Simulation summary

1. ZrB2 (P6/mmm), H migration by the interstitial mechanism, at the highest saddle for diffusion within the (001) plane, H next to 2 B: r2SCAN nearest H–B separation 1.30 angstrom, distance from H to the nearest ideal B lattice site 1.19 angstrom, site-to-site distance d for the H jump 1.01 angstrom